[WC] Y3Sc3P2As3Sb [Cm, no. 8]: density of states within about 0.4 eV of the Fermi level = 0.151 states/eV per atom
[HSE06 hybrid DFT] CaY8 [I4/mmm, no. 139], neutral C at an interstitial site (C_i), periodic cell with 27 atoms: density of states within about 0.4 eV of the Fermi level = 1.357 states/eV per atom
[r2SCAN meta-GGA] TaPd9Sb2 [P4/mmm], neutral Ta-on-Pd antisite (site 4 of 4), 24-atom cell: density of states within about 0.4 eV of the Fermi level = 0.503 states/eV per atom
[MS1] Ta2WMo [Fm-3m]: density of states within about 0.4 eV of the Fermi level = 0.729 states/eV per atom
[HSE03] titanium [P6/mmm, no. 191], La substitutional (LaTi) (14-fold site), 11.1% La doping: density of states within about 0.4 eV of the Fermi level = 0.953 states/eV per atom
[HSE06 hybrid DFT] TaNbInC [P-6m2, no. 187], neutral Ta-on-In antisite defect (TaIn) (next to 6 In and 6 Ta), periodic cell with 32 atoms: density of states within about 0.4 eV of the Fermi level = 0.311 states/eV per atom
[vdW-DF-C09] Mg3Zr [P4/mmm]: density of states within about 0.4 eV of the Fermi level = 0.606 states/eV per atom
[DFT (PBEsol)] YNb2Pd9 [I4/mmm], neutral Pd vacancy (site 4 of 4), 24-atom cell: density of states within about 0.4 eV of the Fermi level = 0.498 states/eV per atom
[HSE06 hybrid DFT] Ba2Au4ZnGa3 [C222, no. 21], Al substitutional on Ga (AlGa) (4-fold site), 1 out of 9: density of states within about 0.4 eV of the Fermi level = 0.458 states/eV per atom
[DFT (PBEsol)] Sc2Pd9Te [P4/mmm], Pt substituting for Pd (site 4 of 4), 5.56% Pt (remark: doubtful): density of states within about 0.4 eV of the Fermi level = 0.600 states/eV per atom
[DFT (PBEsol)] Ba2Cu3O5 [Cmmm], neutral O vacancy (site 3 of 3), 50-atom cell: density of states within about 0.4 eV of the Fermi level = 0.277 states/eV per atom
[r2SCAN meta-GGA] Ba5Ga2Al3Sn [P-6m2, no. 187]: density of states within about 0.4 eV of the Fermi level = 0.377 states/eV per atom